Simulation summary

Crystal & Space group & Case & Functional & Remark & Vertical luminescence energy for conduction-band electron capture, initial defect charge +1 [eV] \\
\hline
monoclinic HfO$_2$ & P2$_1$/c & F interstitial (F$_\text{i}$), total magnetic moment 2 μB for q = +1 and 1 μB for q = 0, metastable configuration at q = +1 & hybrid DFT (HSE06) & the same atoms are lower as another defect; such energies were too low in their lab check & 4.16 \\